Calculated properties

Within r2SCAN+rVV10, ZnIrSbSeS (Pca2₁) is found to have a net magnetization of 0.00 Bohr magnetons per atom.